* amorphous In-Ga-Zn oxide (In:Ga:Zn = 5:1:6), In atom (with a share of the trapped electrons; neighbours O at 2.11, 2.12 and 2.20 Å; nearest metal Zn at 3.06 Å; 1.71 Å from the defect) at an O vacancy with one H 2.7 Å away (charge -1; as H on metal; the missing O was bonded to 2 In and 2 Zn; the metals nearest to the vacant site are In at 1.7 Å, Zn at 1.9 Å, In at 2.0 Å, Zn at 2.7 Å and Ga at 3.6 Å): LAK ΔSCF on r2SCAN geometries (remark: not checked against measurements; a learned potential made the glass; it may ionize in a larger cell; metals trap two of the electrons, and in HSE06 such forms are almost never as stable as charge +1; without the cell's charged background, about 0.2 eV higher per unit of positive charge) core-level In 3d binding-energy shift (relative to its element's mean in the defect-free film) -0.75 eV
* monoclinic ZrO2 (P21/c, monoclinic), substitutional Co impurity at the Zr site, charge -2, spin 3/2, about C1 symmetry, nucleus: O with 2 Zr at 1.99 to 2.07 Å and 1 Co at 2.10 Å, 2.1 Å from the atom with the most spin: HSE06 principal ¹⁷O hyperfine value (smallest in size) -10.3 MHz, principal ¹⁷O hyperfine value (middle in size) -10.4 MHz, principal ¹⁷O hyperfine value (largest in size) -17.1 MHz, core-polarization part of the isotropic ¹⁷O hyperfine coupling 1.08 MHz
* amorphous In-Ga-Zn-O (In:Ga:Zn = 2:1:1), O atom (neighbours Zn at 1.98 Å (which has 4 O), In at 2.11 Å (6 O), In at 2.18 Å (6 O), In at 2.19 Å (5 O); 2.28 Å from the defect) at an O vacancy (charge +2; the missing O was bonded to 3 In and 1 Zn; nearest metals In at 2.2 Å, In at 2.4 Å, In at 2.4 Å, Zn at 2.9 Å and Ga at 3.5 Å), 1 eV smearing, energy calibration from the experimental ZnO peak position: LAK with a full core hole on r2SCAN geometries (remark: not checked against measurements; a learned potential made the glass; includes a lasting rearrangement of the glass) peak cross-section of the O K-edge absorption (1st of 2 peaks) 1.20 Mb, peak cross-section of the O K-edge absorption (2nd of 2 peaks) 0.96 Mb
* gaseous Hf(OMe)4(py)⁺, doublet, cation of: tetramethoxo(pyridine)hafnium: ωB97X-D3(BJ) largest O-Hf-O angle 125 degrees
* gaseous Pt(NH2)3Cp: PW6B95-D3(BJ)//ωB97X-D3(BJ) (remark: a ground state's spin is unsure) energy of the triplet relative to the singlet 20.8 kJ/mol
* elementary step IrCl3* → IrCl2* + Cl* on B-covered Ir(111) with 21.3 preadsorbed B atoms per nm², surface cell area 1.03 nm²: harmonic transition-state theory on RPBE//rev-vdW-DF2 (remark: the barrier may be too high, as the path starts above the reactants' lowest state; the saddle has no imaginary mode on a rigid slab; the surface itself rearranges; the search may have missed a lower arrangement of the layer; may be too fast, as any rise to the separated fragments isn't counted) log10 of the reaction probability per collision from the gas (300 °C) 0.0
* free pair of neutral lanthanum and rhenium atoms, lowest electronic state found, relative to the separated-atom limit: scalar-relativistic CCSD(T) (remark: not checked against measurements; lacks spin-orbit coupling, which matters here) interaction energy (1.1 Å apart) 196.3 eV, interaction energy (1.2 Å apart) 121.7 eV, interaction energy (1.3 Å apart) 74.99 eV, interaction energy (1.4 Å apart) 45.43 eV, interaction energy (1.5 Å apart) 26.61 eV, interaction energy (1.6 Å apart) 14.68 eV
* Si0.5Ge0.5(100) with Si–OH and Ge–H on every dimer, alternating between the two sides of the row, etch step (*GeH)(*Si)2Si(OH) + HF(g) + HF(g) → (*Si)2SiF(OH) + *GeH2 + HF(g) (HF breaking the Si-Ge dimer bond, with a second HF as the proton's relay), attack on the 2.47 Å bond of Si, initial distances to O, Si, Si and Ge of 1.66, 2.35, 2.36 and 2.47 Å respectively, 1.22 nm² slab cell: rev-vdW-DF2//r2SCAN+rVV10 (remark: r2SCAN+rVV10 missed its lab check on barriers; a higher saddle may lie on the way; one random arrangement of the alloy) activation barrier (from the adsorbed state) 1.47 eV, transition-state energy (relative to the separated reactants) 0.09 eV, reverse barrier (from the adsorbed products) 1.83 eV